First-principles data

Compound; System; Theory; Remark; Result
e + IrCl(PF3)2 → Cl + Ir(PF3)2+ + 2e (dissociative ionization, gas phase); -; PBE0-D3(BJ)//ωB97X-D3(BJ); not checked against measurements; thermodynamic energy threshold E_thr at 0 K 11.99 eV
the aqueous cleavage of the Ge-H bond of Ge(SiH3)(OH)2-H (a cluster model of SiGe) by F⁻; 3 further explicit waters, etchant at 1 mol/L, associative path; ωB97M-V/SMD//B3LYP-D4; this method missed its lab check; "free energy of the pre-reaction complex with respect to the isolated reactants at 25 °C 26.2 kJ/mol; activation free energy from the separated reactants to the first transition state (Ge–F bond formation) at 25 °C 43.9 kJ/mol; G_rel of the 1st intermediate (adduct, T = 25 °C, referenced to separated reactants) 36.9 kJ/mol; G(INT2) − G(separated reactants) at 25 °C (bond broken, new group on the center) 132.9 kJ/mol; Gibbs free energy of the product complex relative to the separated reactants at 25 °C 4.3 kJ/mol"
non-crystalline In–Ga–Zn oxide with [In]:[Ga]:[Zn] = 5:1:3; "In atom (bonded to 6 O; 4.00 Å from the defect) at an O vacancy (charge +2; the missing O was bonded to 3 In and 1 Ga; nearest metals In at 2.3 Å, In at 2.3 Å, Ga at 2.5 Å, In at 2.6 Å and In at 3.4 Å)"; r²SCAN; "such values missed their lab check, which had only other elements; a learned potential made the glass"; "C_Q(¹¹⁵In) -121 MHz; asymmetry ηQ of the quadrupole coupling tensor 0.77"
post-reaction complex of the ligand exchange SnCl4 + AlI3 → SnCl3I + AlClI2 in the gas phase; singlet spin state; r2SCAN-D4//ωB97X-D3(BJ); not checked against measurements; H_rel (298 K, separated reactants as zero) -70.2 kJ/mol
water-induced Si–O bond scission in aqueous Si(OH)3-OSi(OH)3 (a molecular model of SiO2); 1 further explicit water, in pure water, associative path; ωB97M-V/C-PCM//B3LYP-D4; this method missed its lab check; "activation free energy at 25 °C (largest rise from the reactants or any earlier minimum) 110.7 kJ/mol; log10 of the per-bond transition state theory rate in s⁻¹ at 25 °C in pure H2O -6.6"
C2H5* + O* -> CH3CH* + OH* on Cu (111); -; harmonic transition-state theory on optB88-vdW//rev-vdW-DF2; the same calculation in rev-vdW-DF2 missed its lab check on barriers; "log10(kf/s⁻¹) at 200 °C, per site at unit coverages 1.9; log10(kf/s⁻¹) at 300 °C, per site at unit coverages 3.8; log10(kf/s⁻¹) at 400 °C, per site at unit coverages 5.2; log₁₀(k_−1/s⁻¹), reverse step, per site with θ = 1 for each reacting adsorbate, T = 300 °C 4.7"
SiMe3(OMe) adsorbed on bare α-Al2O3(0001); coverage 0.73 per nm², intact; HSE06-D3//r2SCAN+rVV10; "not checked against measurements; at best metastable, as a reacted form is lower in r2SCAN+rVV10"; adsorption energy (negative if bound) -2.15 eV
anatase TiO2 with 3 Ga for Ti and 1 interstitial Ga in 12 formula units; lowest arrangement found, stress-free, space group P1, the ideal anatase cell's axes a ≤ b; PBEsol on r2SCAN+rVV10 geometries; this method missed its lab check; "optical dielectric constant along the a axis 5.85; ε∞ (E ∥ b) 5.83; cc component of the high-frequency dielectric tensor ε∞ 5.54"